DFT results

Task: estimate the HSE06 hybrid DFT result for Al on Si's site next to a vacancy of N in Si2N2O (Cmc21) (charge -1, spin 1/2, about C1 symmetry, nucleus: O with 2 Si at 1.62 to 1.65 Å, 3.69 Å from the atom with the most spin).
Answer: a_iso(¹⁷O) -35.7 MHz, A_dip(¹⁷O) (A∥ = A_iso + 2A_dip) -2.92 MHz, quadrupolar coupling constant χ of oxygen-17 -5.52 MHz, ηQ 0.15, N↑ − N↓ in the atom's Voronoi cell 0.021 electrons and s-orbital spin population in the atom's PAW sphere 0.004 electrons

Task: estimate the r2SCAN meta-GGA result for vacant O site in low-density amorphous InGaZnO₄ (mass density 5.53 g/cm³) (averaged over O sites with 2 Ga + 2 Zn neighbours) (remark: a learned potential made the glass; not checked against measurements).
Answer: energy referenced to the average over O sites, charge +2 0.00 eV

Q: What does PBEsol + Boltzmann transport give for B20 RhSi (P213) (remark: the same calculation in r2SCAN missed its lab check)?
A: The intrinsic (phonon-limited) resistivity ρ at 295 K is 63.7 μΩ-cm, the intrinsic (phonon-limited) resistivity ρ at 373 K is 77.6 μΩ-cm and the intrinsic (phonon-limited) resistivity ρ at 673 K is 110 μΩ-cm.

Q: What does r²SCAN-D4//ωB97X-D3(BJ) give for the gas-phase ion-pair formation e⁻ + TiCp(NH2)2 → TiCp(NH2)⁺ + NH2⁻ + e⁻ (remark: not checked against measurements)?
A: The thermochemical reaction threshold ΔE(0 K) is 9.28 eV.

Task: estimate the r²SCAN+rVV10 result for one triplet O2 molecule in phosphosilicate glass (P/Si molar ratio 0.125, simulated as Si₃₂P₄O₇₄) (energetically preferred site in one glass model, centered 3.27 Å from the nearest atom of the unperturbed network, closest approach O–O at 3.20 Å) (remark: not checked against measurements; the glass is a bond-switching model; the search can miss sites where the gas takes an electron or reacts).
Answer: binding energy of the dissolved species in the host (free gas as zero, negative if bound) -0.30 eV and ZPE correction to the solution energy 0.02 eV

Q: What does RPBE//r²SCAN+rVV10 give for the removal of one surface atom as AlH3(g) on initially bare Al(111), after adsorbing 7.3 H per nm² (0.83 nm² cell) (remark: not checked against measurements; a rebuilt layer, which a real surface needn't reach; an upper bound)?
A: The energy cost of removal at the easiest site found, with any ligands abstracted from the surface is 1.17 eV.

Task: estimate the LAK on r²SCAN+rVV10 geometries result for 2H-WSe2 (P63/mmc) with Nb on 3.12% of the W sites (5.0×10²⁰ cm⁻³) (bulk layered crystal, periodic array of neutral dopants, at the undoped r2SCAN+rVV10 lattice, no spin-orbit coupling) (remark: the same calculation in HSE06 missed its lab check; the sampled k-points may miss some valleys).
Answer: optical (conductivity) effective mass of holes 0.864 m_e and plasma energy Ep without background dielectric screening 0.897 eV

Q: What does HSE06 hybrid DFT give for an O vacancy near the interface of Hf0.5Zr0.5O2/SiO2 on Si(001) (1.7 Å into the amorphous SiO2 from interface 3, the second interface of SiO2 with Hf0.5Zr0.5O2, at a site bonded to 2 Si) (remark: one site in one model; a metastable level; not converged with the cell's size; this method missed its lab check)?
A: The defect level (+2/+1) above EV of silicon is 1.03 eV, the E_CBM(Si) − ε(+2/+1) is 0.09 eV, the thermodynamic transition level ε(+2/+1) relative to the valence band maximum of amorphous Hf₀.₅Zr₀.₅O₂ is 4.32 eV, the conduction band minimum of amorphous Hf₀.₅Zr₀.₅O₂ minus the (+2/+1) charge transition level is 0.99 eV, the thermodynamic transition level ε(+2/+1) relative to the valence band maximum of amorphous SiO₂ is 4.87 eV and the conduction band minimum of amorphous SiO₂ minus the (+2/+1) charge transition level is 2.60 eV.

Task: estimate the LAK with a full core hole on r²SCAN geometries result for an O atom (neighbours Ga at 1.91 Å (which has 5 O), In at 2.09 Å (4 O), In at 2.13 Å (5 O); 3.06 Å from the defect) at an O vacancy (charge 0; the missing O was bonded to 2 In and 1 Ga; nearest metals In at 1.8 Å, In at 2.3 Å, Ga at 3.0 Å, Ga at 3.1 Å and Ga at 3.3 Å) in amorphous In-Ga oxide (In:Ga = 1:1) (1 eV broadening, energy scale calibrated to ZnO's measured peak) (remark: such values missed their lab check; a learned potential made the glass).
Answer: O K-edge absorption onset at a cross section of 0.25 Mb 531.08 eV, center of mass of the O K-edge XAS spectrum between 528 and 548 eV 538.58 eV, position of the 1st of 4 absorption peaks at the O K edge 532.0 eV, absorption peak position E_peak at the O K edge (peak 2 of 4) 534.7 eV, O K-edge XANES peak position (peak 3 of 4) 537.0 eV and O K-edge XANES peak energy (peak 4 of 4) 540.1 eV

Q: What does DFT (PBEsol) give for manganese cluster (n = 5) on a bare GaN(101̄0) substrate (best structure from the search, no reaction with the substrate) (remark: the same calculation in r2SCAN+rVV10 missed its lab check)?
A: The per-atom dissociation energy of the supported cluster into isolated adatoms is 0.65 eV, the detachment energy of one atom to an isolated adatom is 1.03 eV, the binding energy per atom relative to free atoms (positive = bound) is 3.17 eV and the fragmentation energy into adsorbed clusters of 3 and 2 atoms is 1.90 eV.

Q: What does B3LYP-D4/C-PCM with 12 explicit outer waters give for C₇H₅NO₄ in water (singlet, protonated at carboxyl O ×2; ligand, in any protonation state: dipicolinate)?
A: The average number of HBs donated to the outer solvating waters is 2 and the average number of HBs accepted from the outer solvating waters is 3.7.

Task: estimate the r²SCAN+rVV10 result for an unsupported (110) nanosheet comprising 4 cationic layers of orthorhombic Pca21-Hf₀.₅Zr₀.₅O₂ (polarization along the c axis, alternating Hf/Zr layers, bare surfaces) (remark: not checked against measurements).
Answer: polar displacement ratio u_mid/u_bulk (mid-film component along u_bulk) 80 %, mid-film cation–anion polar displacement (in-plane magnitude) 0.231 angstrom and abs. OOP polar displacement, cations vs. anions, film center 0.000 angstrom

Task: estimate the HSE06-D3//r²SCAN+rVV10 result for SnCl4 adsorbed on β-Si3N4(0001) with 6.0 NH2 and 6.0 NH per nm² (coverage 0.67 per nm², intact) (remark: not checked against measurements).
Answer: adsorbate binding energy Eb (more negative = stronger binding) -1.33 eV

Q: What does PBE0-D3(BJ)//ωB97X-D3(BJ) give for the dipolar dissociation (DD) channel e⁻ + ZrCl₂(NH₂)₂ → [NH₂]⁻ + [ZrCl₂(NH₂)]⁺ + e⁻ (gas phase) (remark: not checked against measurements)?
A: The thermochemical reaction threshold ΔE(0 K) is 10.69 eV.

Task: estimate the HSE06 ΔSCF on r²SCAN+rVV10 geometries result for a Cl atom (in CH3AlCl; bonded to Al; accepting an H bond from O) of reacted AlMe2Cl (split into CH3AlCl (on O) and CH3 (on Si)) on dried amorphous SiO2, with strained, exposed Si and 1.4 free OH per nm² (coverage 0.69 per nm²) (remark: its lab check passed, but had no case like this; one small patch, and a learned potential made the glass; the surface is metastable, as it has a lower form; other products may be lower).
Answer: Cl 2p3/2 binding energy (referenced to the vacuum level of the adsorbate-free surface, calibrated to one measured line) 205.58 eV

Q: What does B2GP-PLYP-D3(BJ)//ωB97X-D3(BJ) give for the gas-phase dissociative ionization e⁻ + TaCl4(NHtBu) → TaCl4 + NHtBu⁺ (rearranged) + 2 e⁻ (remark: not checked against measurements)?
A: The thermochemical reaction threshold ΔE(0 K) is 8.58 eV.